First-principles data

At the DFT-PBEsol level, rhombohedral Sc$_{2}$SbS (11$\bar{2}$0) (R3m) (slab thickness = 7.4 Å) shows a calculated band gap of 0.00 eV.
At the DFT-HSE06 level, orthorhombic barium calcium silicide BaCaSi (100) (Pnma) (slab thickness = 16.9 Å) shows a calculated band gap of 0.21 eV.
According to HISS+SOC, monoclinic Ge$_{3}$S$_{2}$I$_{2}$ (C2/m) has a calculated band gap of 1.54 eV.
According to DFT-HSE06, hexagonal calcium niobium boride CaNbB$_{4}$ (P6/mmm) has a calculated band gap of 0.00 eV.
At the DFT-HSE06 level, orthorhombic PdRb$_{2}$Br$_{3}$I (Amm2) shows a calculated band gap of 2.37 eV.
At the DFT-HSE06 level, orthorhombic CaMgNi$_{2}$In$_{4}$ intermetallic (Amm2) shows a calculated band gap of 0.00 eV.
According to DFT-HSE06, monoclinic titanium selenide Ti$_{2}$Se (C2/m) has a calculated band gap of 0.00 eV.
At the DFT-HSE06 level, monoclinic sodium lithium neptunium oxide Na$_{2}$Li$_{2}$NpO$_{5}$ (Cm) shows a calculated band gap of 4.11 eV.
At the DFT-PBEsol level, a (100) slab of monoclinic Rh$_{2}$Pt$_{5}$ intermetallic (C2/m) (slab thickness = 8.6 Å) shows a calculated band gap of 0.00 eV.
At the HISS level, the (100) surface of TaNb2Ru5 (Pbam) (10.8 Å film) shows a calculated band gap of 0.00 eV.
At the DFT-HSE06 level, orthorhombic cobalt nickel telluride CoNi$_{2}$Te$_{2}$ (010) (Ibam) (slab thickness = 15.5 Å) shows a calculated band gap of 0.00 eV.
According to DFT-r2SCAN, tetragonal iron cobalt boride Fe$_{2}$CoB$_{2}$ (101) (P4/mbm) (slab thickness = 3.8 Å) has a calculated band gap of 0.00 eV.
According to DFT-HSE06, monoclinic palladium bismuth phosphide Pd$_{4}$BiP (Cm) has a calculated band gap of 0.00 eV.
At the DFT-HSE06 level, trigonal manganese rhodium antimonide Mn$_{2}$Rh$_{3}$Sb (10$\bar{1}$0) (P$\bar{3}$m1) (slab thickness = 11.3 Å) shows a calculated band gap of 0.00 eV.
At the DFT-r2SCAN level, a film, in (100) orientation, of Y$_{2}$HfGa$_{2}$ intermetallic (slab thickness of about 14 Å, indexed in the ordered cell, Ga atoms nearest the surface replaced with In) shows a calculated band gap of 0.00 eV.
Measurements on Pb3Se2Br2 (cubic) find a band gap of 1.48 eV. At the GW (G0W0 from r²SCAN) level, triclinic Pb$_{3}$Se$_{2}$Br$_{2}$ (P$\bar{1}$) shows a calculated band gap of 1.80 eV.
At the sX-LDA level, the (100) surface of Zn5S3Se2 (Imm2) (7.7 Å film) shows a calculated band gap of 3.11 eV.
According to DFT-HSE06, a (110) slab of monoclinic Y$_{3}$Cu$_{4}$Zn$_{2}$ intermetallic (C2/m) (slab thickness = 11.6 Å) has a calculated band gap of 0.00 eV.
According to vdW-DF-cx, a film, in (10$\bar{1}$0) orientation, of Sr$_{2}$Ag$_{6}$Sn intermetallic (slab thickness of about 10 Å, indexed in the ordered cell, Ag atoms nearest the surface replaced with Au) has a calculated band gap of 0.00 eV.
According to PBEsol+DMFT, a (110) slab of cubic HfNi$_{2}$Ga intermetallic (Fm$\bar{3}$m) (slab thickness = 4.2 Å) has a calculated band gap of 0.00 eV.
At the HSE12s level, TiNbVIr (F-43m) shows a calculated band gap of 0.00 eV.
According to DFT-HSE06, a film, in (100) orientation, of Ba$_{2}$In$_{3}$Bi$_{2}$ intermetallic (slab thickness of about 12 Å, indexed in the ordered cell, Bi atoms nearest the surface replaced with As) has a calculated band gap of 0.00 eV.
Experiment gives bulk ZnBaOS (orthorhombic) a band gap of 3.9 eV. At the DFT-HSE06 level, orthorhombic ZnBaOS (100) (Pca2$_{1}$) (slab thickness = 12.5 Å) shows a calculated band gap of 3.16 eV.
According to r²SCAN+SOC, tetragonal Ir$_{3}$Rh$_{2}$ intermetallic (I4/mmm) has a calculated band gap of 0.00 eV.
At the HSE12s level, the (001) surface of Pd6CuGa5 (P2/m) (12.3 Å film) shows a calculated band gap of 0.00 eV.
According to DFT-HSE06, tetragonal manganese silicide MnSi$_{2}$ (001) (I4/mmm) (slab thickness = 14.6 Å) has a calculated band gap of 0.00 eV.
At the HSEsol level, AgCu3In (P-1) shows a calculated band gap of 0.00 eV.
According to PBEsol+DMFT, monoclinic platinum iron nickel silicide Pt$_{2}$FeNi$_{2}$Si$_{2}$ (C2/m) has a calculated band gap of 0.00 eV.
According to DFT-r2SCAN, CrRu5Si4 (P4/mmm) (remark: not the ground state) has a calculated band gap of 0.00 eV.
According to DFT-r2SCAN, a (010) film of HfZr3Nb (about 14 Å thick (on the ordered crystal's own axes)) has a calculated band gap of 0.00 eV.
At the HISS+SOC level, orthorhombic cesium gallium hydride CsGaH$_{4}$ (100) (Pnma) (slab thickness = 14.8 Å) (remark: doubtful: the cells may differ in a second way, such as a distortion that only some of them made, so their differences needn't come from the stated change) shows a calculated band gap of 6.26 eV.
According to BEEF-vdW, LaCo (P21/m) has a calculated band gap of 0.00 eV.